Computed values

HSE06 run on Mg₃Au₂Zn₄ [C2/m] finished: calculated band-gap energy = 0.00 eV
r2SCAN+rVV10 run on WCo₂ [Fd-3m] finished: density of states within about 0.4 eV of the Fermi energy = 1.057 states/eV per atom, near-EF spin polarization = -28.98 %, highest spin moment of any atom = 1.880 μ_B
r2SCAN run on Y2ScAg [P4/mmm] finished: unit cell dimension a = 3.542 Å, c-axis length = 8.485 Å, crystal density = 5.158 g/cm3, avg. NN distance rNN = 3.214 Å, shortest interatomic distance = 3.141 Å
HSE06 run on YZr₄N₄ [I4/m], (001) facet, 4.5 Å film (remark: doubtful: it includes the strain energy of another functional's geometry) finished: surface energy = 1.52 J/m^2
r2SCAN run on MoCo8 [I4/mmm] finished: unit cell dimension a = 7.562 Å, c-axis length = 3.568 Å
HSE06 run on MnGa₂O₄ [C2/m], (110) facet, 5.7 Å film (remark: not the ground state) finished: avg. NN distance rNN = 1.857 Å, film thickness (nucleus to nucleus) = 4.487 Å, shortest interatomic distance = 1.783 Å
PET-OMat-S (machine-learned potential) run on Mg₃Zn₃S₅Se [Cm], (010) facet, 17.7 Å film finished: surface energy = 0.49 J/m^2
HSE06 run on ScCuIn [P6₃/mmc], (11-20) facet, 4.5 Å film finished: calculated band-gap energy = 0.00 eV
PBEsol run on Be2HgZnS4 [Cm], (010) surface, 5.5 Å film finished: calculated band-gap energy = 2.10 eV
r2SCAN run on Sc₃Si₅ [P1], neutral vacancy on the scandium sublattice (VSc) (10-fold site), 32-atom cell finished: average nearest-neighbor outward relaxation at the defect site = -0.067 Å, largest displacement magnitude among host-lattice atoms = 0.158 Å
r2SCAN run on Au₄Al₃ [I4/mmm], (110) facet, 12.2 Å film (remark: doubtful) finished: density of states within about 0.2 eV of the Fermi energy = 0.295 states/eV per atom
PBEsol run on SrGa₂B₂O₇ [Cmcm], neutral vacancy on the oxygen sublattice (VO) (site 1 of 4), 48-atom cell, from the pure elements finished: defect formation enthalpy ΔHf = 5.41 eV
HISS run on SrAu₃Si₂ [C2/m], (100) facet, 7.3 Å film (remark: doubtful: it includes the strain energy of another functional's geometry) finished: surface energy = 0.82 J/m^2
HSE06+D3(BJ) run on TaSn3S4Se4 [Pm], Te substituting for Se (site 1 of 3), 1 in 8 finished: substitutional energy = 0.51 eV
HISS run on Pb₇Se₆Te [C2/m], (001) facet, 9.6 Å film finished: electron affinity (EA) = 3.37 eV
PBEsol run on Sr2Pt3Al4Ge [P-4m2] finished: density of states within about 0.4 eV of the Fermi energy = 0.485 states/eV per atom